r2SCAN-D4//ωB97X-D3(BJ) run on dissociative electron capture by Co(CO)3(NO) in the gas phase giving Co(CO)3 + NO⁻ (remark: not checked against measurements) finished: thermodynamic threshold (T = 0 K) = 2.33 eV
rev-vdW-DF2 run on the reaction CHCHCCHO* + O* → CHCHCCO* + OH* on Ir(111) finished: dTS(C-H), breaking bond = 1.43 Å, dTS(H-O), forming bond = 1.26 Å, TS imaginary mode frequency with a frozen slab (absolute value) = 1631 1/cm, net Bader charge of the adsorbate at the transition state = -1.29 e, ZPE correction to Ea,fwd = -0.16 eV
rev-vdW-DF2//r2SCAN+rVV10 run on disordered RuO2 layer on Ru(0001), with 3.8 OH per nm² (a model of ruthenium's native oxide), reaction [C6H6N]* + Ru(tmm)(CO)3 → [C6H6N]Ru(tmm)(CO)2* + CO (Ru(tmm)(CO)3 = tricarbonyl(trimethylenemethane)ruthenium) at a full inhibitor layer of aniline (bound by aniline + OH* → C6H6N* + H2O; 3.8 per nm²), in-plane cell area 1.57 nm² (remark: not checked against measurements; from a constrained structure, not a true saddle; its electronic state is in doubt; one patch of a glass that a learned potential made) finished: transition-state energy relative to the separated reactants = 3.29 eV, activation barrier relative to the adsorbed state = 3.69 eV
HSE06 on r2SCAN geometries run on amorphous InGaZnO4 of low density (4.75 g/cm³), O atom (bonded to 3 In; 3.77 Å from the defect) at interstitial H (charge -1; as a hydroxyl; nearest metals Zn at 2.6 Å, In at 2.8 Å, In at 2.8 Å, Zn at 2.9 Å and Zn at 3.1 Å) (remark: such values missed their lab check; a learned potential made the glass; it may ionize in a larger cell; metals trap two of the electrons, and in HSE06 such forms are almost never as stable as charge +1) finished: electric quadrupole coupling constant C_Q of the O-17 nucleus = 6.39 MHz
PBEsol on r2SCAN geometries run on CuAl2 (I4/mcm), W diffusion via vacancies, replacing aluminum, with an aluminum-site vacancy as its partner (remark: not checked against measurements; activation energies built on it missed their lab check) finished: barrier to migration parallel to the (110) plane = 1.20 eV, upper-bound activation energy for migration in three dimensions = 2.86 eV, highest saddle-point energy for solute jumps, relative to the most stable solute–vacancy pair = 1.20 eV
r2SCAN with HSE06 band edges run on CuAu-ordered GaAlAs2 (P-4m2), interstitial Mo, an ordered alloy, with the pure elements as reservoirs (remark: a lower state may be missing; not checked against measurements) finished: E_form (EF at midgap) = 3.26 eV, energetically most favorable charge state, Fermi level halfway between VBM and CBM = 0.00 e
r2SCAN-D4//ωB97X-D3(BJ) run on gas-phase dissociative ionization e⁻ + Ti(SiH3)(OMe)3 → Ti(SiH3)(OMe)2⁺ (rearranged) + OCH3 + 2 e⁻ (remark: not checked against measurements; a ground state's spin is unsure) finished: thermodynamic threshold (T = 0 K) = 11.25 eV
RPBE//rev-vdW-DF2 run on Mo5Si3 (110) (I4/mcm), outer planes as cut: Si/Mo2/Si2/Mo2 at depths of 0.0/0.1/1.1/2.1 Å, axes: 9.7 × 9.7 × 4.9 Å (remark: not checked against measurements) finished: vacuum work function = 4.4 eV
DFT-PBEsol run on the Ta adatom on Si/Ta-terminated CuAl2-type Ta2Si(101), ideal cut, lowest-energy termination (remark: the same calculation in r2SCAN missed its lab check on pure metals' adatoms; its lowest form is Ta on Si's site plus Si adatom; this ideal face wouldn't be stable in equilibrium) finished: activation energy for migration along [-1-11] = 1.46 eV, sum of formation and migration energies for diffusion along [-1-11], stoichiometric composition at 300 °C = 1.72 eV, migration energy in the [-1-11] direction referenced to the lowest metastable state on the path = 1.27 eV
scalar-relativistic Hartree-Fock run on homonuclear pair of neutral niobium atoms in isolation, zero of energy at infinitely separated atoms, lowest electronic state obtained (remark: not checked against measurements) finished: E_int at R = 0.7 Å = 830.8 eV, E_int at R = 0.8 Å = 511.6 eV, E_int at R = 0.9 Å = 312.5 eV, E_int at R = 1 Å = 190.0 eV, E_int at R = 1.1 Å = 116.3 eV, E_int at R = 1.2 Å = 71.60 eV
ωB97X-D3(BJ) run on intermediate of the gas-phase ligand exchange TiBr4 + Al(N(CH3)2)3 → Ti(N(CH3)2)Br3 + Al(N(CH3)2)2Br, in the singlet state, with the new bonds and those yet to be cleaved finished: molar entropy at 298 K and 1 bar referenced to the isolated reactants = -186.2 J/(mol K), total Hirshfeld charge of the reactant 1 fragment = -0.06 e
harmonic transition-state theory on RPBE//rev-vdW-DF2 run on the reaction SiCl2F* → SiClF* + Cl* on Ni/Si-terminated NiSi(010) (axes b < a < c) finished: lg(k_fwd/s⁻¹) at 200 °C = 9.2, lg(k_fwd/s⁻¹) at 300 °C = 9.7, lg(k_fwd/s⁻¹) at 400 °C = 10.0, log10 of the reverse reaction rate per site in s⁻¹ at unit coverages and 300 °C = 4.6
DFT (r2SCAN) run on an O vacancy near the interface of nitrided SiO2 on the polar faces of 4H-SiC, 5.4 Å into the amorphous SiO2 from interface 2, the C face, (000-1), of 4H-SiC against nitrided SiO2, at a site bonded to 2 Si, Fermi level at the VBM of 4H-SiC, against O2 molecules (remark: one site in one model; a lower state of another sort isn't counted; not converged with the cell's size; not checked against measurements) finished: ΔEf, charge state +2 = 5.40 eV
scalar-relativistic r2SCAN run on isolated Ar⁰–Ba⁰ atom pair, energetically lowest electronic state obtained finished: energy separation of the two lowest-lying electronic configurations found at an internuclear distance of 2 Å = 0.62 eV, energy separation of the two lowest-lying electronic configurations found at an internuclear distance of 2.2 Å = 0.57 eV, energy separation of the two lowest-lying electronic configurations found at an internuclear distance of 2.4 Å = 0.51 eV, energy separation of the two lowest-lying electronic configurations found at an internuclear distance of 2.6 Å = 0.47 eV, energy separation of the two lowest-lying electronic configurations found at an internuclear distance of 2.8 Å = 0.44 eV, energy separation of the two lowest-lying electronic configurations found at an internuclear distance of 3 Å = 0.43 eV
PW6B95-D3(BJ)//ωB97X-D3(BJ) run on an intermediate of the gas-phase ligand exchange Al(CH3)2Cl + Al(C2H5)3 → Al(C2H5)(CH3)2 + Al(C2H5)2Cl, singlet, with both the old and the new bonds (remark: not checked against measurements) finished: relative enthalpy ΔH at 298 K (isolated reactants taken as zero) = -107.4 kJ mol⁻¹
optB88-vdW on rescaled r2SCAN+rVV10 geometries run on WSe2 (P63/mmc), mode I cleavage on (0001), 2H stacking, split between two selenium planes initially separated by 3.25 Å (remark: not checked against measurements) finished: Griffith work of fracture after relaxation in a 1×1 in-plane cell (both fracture surfaces together) = 0.395 J m-2, unrelaxed cleavage energy (total for both faces) = 0.395 J m-2, maximum cohesive stress σ_max for rigid separation, estimated at the r2SCAN+rVV10 peak position = 1.76 GPa
ωB97M-V/SMD//B3LYP-D4 with no outer waters run on aqueous conversion of [In(NO3)(H2O)5]²⁺ (octahedral, singlet, ligand bound by 1 O) to [In(NO3)(H2O)5]²⁺ (pentagonal bipyramidal, singlet, ligand bound by 2 O), ligand, in any protonation state: nitrate (remark: not checked against measurements) finished: standard free energy change ΔG° at 25 °C = -5.5 kJ mol⁻¹
HSE06-D3//r2SCAN+rVV10 run on atomic O adsorbed on amorphous Si3N4 with 4.3 NH2 and 4.3 NH per nm², adsorbate loading of 0.86 per nm² (remark: not checked against measurements; one small patch, and a learned potential made the glass; the surface is metastable, as it has a lower form; a bond of the surface opens) finished: Ead (negative values indicate attraction to the surface) = -3.33 eV, adsorption energy referenced to half a gas-phase O2 molecule = -0.62 eV
LAK on r2SCAN geometries run on amorphous In-Ga-Zn oxide (In:Ga:Zn = 3:2:1), In atom (neighbours O at 2.06, 2.08, 2.18 and 2.36 Å; H at 1.73 Å; nearest metal Zn at 2.93 Å; 1.73 Å from the defect) at an O vacancy holding two H (charge 0; as two H on metals; the missing O was bonded to 2 In and 1 Zn; nearest metals In at 2.0 Å, Zn at 2.3 Å, In at 2.4 Å, Ga at 2.8 Å and Ga at 3.4 Å) (remark: such values missed their lab check, which had only other elements; a learned potential made the glass) finished: quadrupole coupling constant C_Q of ¹¹⁵In = -438 MHz, EFG asymmetry parameter η = 0.64
r2SCAN molecular dynamics run on bare monoclinic HfO2(-111), one impact of a neutral 5 eV H atom, incident along the normal, aimed at a point 0.1 Å from the highest Hf atom, on a line that passes 1.69 Å from O at the top and 0.10 Å from Hf 0.9 Å below the top, slab at 0 K, depths below the host's highest atom, negative above it (remark: one trajectory, not a mean) finished: net potential-energy increase ΔEp after 12.5 fs = -0.14 eV, net potential-energy increase ΔEp after 14.5 fs = -0.14 eV, net potential-energy increase ΔEp after 16.5 fs = -0.03 eV, net potential-energy increase ΔEp after 18.6 fs = 0.02 eV, net potential-energy increase ΔEp after 61.4 fs = 0.11 eV
RPBE//r2SCAN+rVV10 run on 4H-polytype SiC, (0001) surface with bilayer steps, remaining dangling bonds terminated by H, reaction SiH2(g) + CH3* → CH2(SiH3)* (insertion in a surface bond) at a surface C atom at a step's edge, co-adsorbed H on an adjacent C, slab supercell with 2.62 nm² surface area per side (remark: not checked against measurements) finished: Ea from the adsorbed state = 1.01 eV, reverse activation energy = 2.56 eV
DFT (r2SCAN) run on amorphous 2:1:1 indium-gallium-zinc oxide, Zn atom (bonded to 5 O; to 4 O without the defect; 3.50 Å from the defect) at an O vacancy (charge 0; the missing O was bonded to 4 In; nearest metals In at 1.9 Å, In at 2.2 Å, In at 2.6 Å, In at 2.7 Å and Zn at 3.2 Å) (remark: such values missed their lab check; a learned potential made the glass; the sign means little, as η is near 1) finished: ⁶⁷Zn NMR quadrupolar coupling parameter C_Q = -26.0 MHz, EFG asymmetry parameter η = 0.90
harmonic transition-state theory on optB88-vdW//rev-vdW-DF2 run on Nb(CH3)2* → Nb(CH2)(CH3)* + H* on the Si-terminated NbSi2(10-12) surface (remark: the same calculation in rev-vdW-DF2 missed its lab check on barriers) finished: log10 of the reverse reaction rate per site in s⁻¹ at unit coverages and 300 °C = 1.8
rev-vdW-DF2 run on Co(EtCp)2 adsorbed on Co(0001) finished: adsorption zero-point energy difference, adsorbed minus free state = -0.01 eV, net charge of the adsorbed species by Bader analysis = 0.06 e, ΔΦ upon adsorption (1 adsorbate per 1.33 nm²) = -1.70 eV, highest unscaled harmonic adsorbate frequency ω_max = 3149 1/cm
r2SCAN-D4/SMD//B3LYP-D4 run on the aqueous cleavage of the Si-N bond of Si(NH2)F2-NHSiH3 (a cluster model of silicon nitride) by OH⁻, 3 further explicit waters, etchant at 1 mol/L, associative path (remark: this method missed its lab check; ωB97M-V's Si-N barriers are far below those from measured etch rates) finished: Gibbs energy of activation at 25 °C taken as the largest increase from the reactants or any preceding minimum = 47.7 kJ mol⁻¹, log10 of the Eyring rate constant per bond (s⁻¹) at 25 °C and 1 M etchant = 4.4
rev-vdW-DF2//r2SCAN+rVV10 run on initially bare Mo(110), after adsorbing 10.7 N per nm², reaction 1/2 N2(g) → N(surface), 0.84 nm² cell (remark: r2SCAN+rVV10 missed its lab check; a rebuilt layer, which a real surface needn't reach) finished: ΔEr averaged over coverage from 0 to this value = -1.52 eV, incremental reaction energy, averaged from 7.2 per nm² up to this coverage = -1.02 eV
HSE06 on r2SCAN geometries run on amorphous 10:1:1 indium-gallium-zinc oxide, O atom (bonded to 3 In; 1.69 Å from the defect) at interstitial H (charge -1; as a hydroxyl; nearest metals In at 2.6 Å, In at 2.6 Å, In at 2.6 Å, In at 2.7 Å and In at 3.4 Å) (remark: such values missed their lab check; a learned potential made the glass; it may ionize in a larger cell; metals trap two of the electrons, and in HSE06 such forms are almost never as stable as charge +1; the sign means little, as η is near 1) finished: electric quadrupole coupling constant C_Q of the O-17 nucleus = 4.36 MHz
DD-r2SCAN run on diamond (C), Ni on a lattice site, M_tot = 1 μ_B at q = +1, M_tot = 2 μ_B at q = 0 (remark: the spin is unsure) finished: trap level Et − Ev (1+/0) = 1.49 eV, trap depth Ec − Et (1+/0) = 4.10 eV
CCSD(T)//PBE0-D3(BJ) run on gas-phase reaction Zr(OMe)4(NCMe) → Zr(OMe)4 + MeCN, NCMe: acetonitrile (remark: not checked against measurements) finished: BDE at 298 K = 25.9 kJ mol⁻¹
binary-encounter-Bethe (BEB) theory on Hartree-Fock orbitals with an ωB97M-V threshold run on gaseous HfCl3(NSi2H6), name: trichloro(disilylamido)hafnium (remark: not checked against measurements; Hartree-Fock's electronic state may differ from DFT's) finished: maximum of the total ionization cross section σ_ion(E) for electron collisions = 21.6 Å², electron energy at the peak of the ionisation cross section = 70 eV
r2SCAN ΔSCF on r2SCAN+rVV10 geometries run on bare rutile SnO2(110), Cl atom (in ClMoO2; bonded to Mo, and to Sn of the surface) of the adsorbed product of the step MoO2Cl2 → MoO2Cl* + Cl*, coverage 0.78 per nm² (remark: its lab check passed, but had no case like this; the product may have lower forms) finished: EB(Cl 2p3/2) (adsorbate-free surface E_vac = 0, calibrated to one experimental line) = 205.49 eV
DFT (LDA) run on Zn/Zr co-substituted AlN in the layered hexagonal phase, kept flat, with cation-site fractions of 16.7% and 16.7%, respectively, zero external stress, random alloy modelled by one Al32Zn8Zr8N48 SQS (remark: not checked against measurements) finished: a-axis lattice constant = 3.369 Å, cell parameter c = 4.314 Å